Calculated properties

crystal & symmetry & case & functional & remark & substitution energy E$_{sub}$ [eV] \\
\hline
orthorhombic Ti$_3$GaO & Cmcm & Zr$_{Ti}$ center (site 2 of 2), sublattice concentration 1/18 & r2SCAN & - & 0.3 \\
tetragonal Sr$_2$AuAl$_7$ & P4mm & Ga$_{Al}$ center (site 1 of 5), sublattice concentration 1/28 & PBEsol & - & -0.3 \\
monoclinic HfSnGe$_2$O$_8$ & C2/m & S$_{O}$ center (next to 1 Ge, 1 Hf and 1 Sn), sublattice concentration 1/24 & HSE06 & doubtful & 5.0 \\
cubic Mn$_6$FeGaN$_2$ & Fm$\bar{3}$m & P$_{N}$ center, sublattice concentration 1/8 & r2SCAN & - & 2.6 \\
triclinic SnGeSSe$_3$ & P$\bar{1}$ & Te$_{Se}$ center (site 1 of 3), sublattice concentration 1/12 & rVV10 & - & 0.3 \\
orthorhombic ordered Sc$_{0.4}$Al$_{0.6}$N & Imm2 & S$_{N}$ center (next to 4 Al), sublattice concentration 1/25 & r2SCAN & - & 1.8 \\
trigonal Ta$_2$TiSi$_3$C$_6$ & P3m1 & B$_{C}$ center (site 5 of 6), sublattice concentration 1/18 & BEEF-vdW & doubtful: it includes the strain energy of another functional's geometry & 1.3 \\
monoclinic In$_4$Ga$_2$P$_3$As$_3$ & Pm & Si$_{Ga}$ center (next to 1 As and 3 P), sublattice concentration 1/4 & r2SCAN & - & 1.5 \\
Ge6Si5C3 & Cm & N substituting for C (next to 4 Ge), 1 in 6 & r²SCAN+SOC & doubtful: it includes the strain energy of another functional's geometry & -0.1 \\
Ruddlesden-Popper distrontium titanate & - & Gd$_{Ti}$ center, sublattice concentration 1/5 & r2SCAN & doubtful: it includes the strain energy of another functional's geometry & 3.9 \\
trigonal CdHgSSe & P3m1 & I$_{S}$ center (next to 4 Cd), sublattice concentration 1/9 & r2SCAN & - & 0.8 \\
monoclinic BaGa$_4$O$_7$ & C2/c & S$_{O}$ center (site 3 of 4), sublattice concentration 1/14 & PBEsol & - & 2.2 \\
rhombohedral copper indium disulfide & R3m & Cl$_{S}$ center (next to 1 Cu and 3 In), sublattice concentration 1/14 & N12 & - & 0.9 \\
tetragonal Ti$_2$Pd$_3$Ag & P4mm & Pt$_{Ag}$ center, sublattice concentration 1/4 & r2SCAN & - & -1.6 \\
hexagonal CaPd$_3$Au$_2$ & P6/mmm & Cd$_{Ca}$ center, sublattice concentration 1/6 & r²SCAN+SOC & doubtful: it includes the strain energy of another functional's geometry & 2.6 \\
L12 TiCo$_3$ & - & Rh$_{Co}$ center, sublattice concentration 1/24 & PBEsol & - & -0.3 \\
SnBiSe & P3m1 & In substituting for Bi (next to 3 Bi and 3 Se), 1 in 8 & LDA & doubtful: it includes the strain energy of another functional's geometry & 0.2 \\
cubic Zr$_4$Co$_7$Ge$_6$ & Im$\bar{3}$m & Ni$_{Ge}$ center, sublattice concentration 1/12 & r2SCAN & - & 1.5 \\
tetragonal Mg$_9$InGa$_2$ & P4/mmm & Si$_{Ga}$ center, sublattice concentration 1/8 & r2SCAN & - & 0.5 \\
4H-stannic sulfide & - & Pb$_{Sn}$ center, sublattice concentration 1/8 & r²SCAN+rVV10 & - & 1.4 \\
orthorhombic Nb$_{13}$Rh$_3$ & Amm2 & Pd$_{Rh}$ center (next to 11 Nb and 3 Rh), sublattice concentration 1/6 & PBEsol & - & 0.4 \\
monoclinic Co$_2$Pd$_3$Ni & Cm & Cu$_{Ni}$ center, sublattice concentration 1/6 & PBEsol & - & 0.1 \\
cubic PtZn$_3$ & Pm$\bar{3}$m & Co$_{Pt}$ center, sublattice concentration 1/8 & SevenNet-0 (machine-learned potential) & - & 1.1 \\
tetragonal magnesium boronitride & P4/mmm & Sr$_{Mg}$ center (4-fold site), sublattice concentration 1/12 & LDA & doubtful: it includes the strain energy of another functional's geometry & 1.8 \\